Task: estimate the LAK result for Ti2WSi5Ge (C2, No. 5) (remark: doubtful: it includes the strain energy of another functional's geometry).
Answer: mixing energy relative to Ti2WGe6 and Ti2WSi6 in the C222 structure 17.18 meV per atom

Task: estimate the optB88-vdW result for a V_Ti^{0} center in TiTaNbC3 (P2/m, No. 10) (24-atom cell, chemical potentials of the pure elements) (remark: doubtful: it includes the strain energy of another functional's geometry).
Answer: ΔEf 6.08 eV

Q: What does r2SCAN+D4 give for a C_N center in Li4NH (I41/a, No. 88) (site fraction 1/10)?
A: The total spin moment ms of the cell is 1 μ_B and the maximum spin magnetic moment on a single atom is 0.483 μ_B.

Task: estimate the PBE+D3(BJ) result for an isolated sheet of PtSeTe (P3m1, No. 156) (2 monolayers) (remark: doubtful).
Answer: average DOS within approximately ±0.2 eV of the Fermi level 0.228 states/eV per atom